Compound & Symmetry & System & Method & Remark & Result \\
\hline
Ni$_{2}$CoTiSi$_{4}$ & No. 6 & - & WC & - & volume 12.6 Å³/atom \\
Al$_{3}$ScZn$_{2}$O$_{8}$ & No. 166 & (0001)-plane biaxial strain: +0.8% & PBEsol & - & energy relative to the unstrained cell 1.360 meV/atom; mean in-plane stress, positive in tension 2.912 GPa \\
Si2CGe & P-4m2 & - & PBE & - & volume 15.3 Å³/atom \\
WHfSi$_{4}$ & No. 12 & - & WC & doubtful: it includes the strain energy of another functional's geometry & formation energy -0.40 eV/atom \\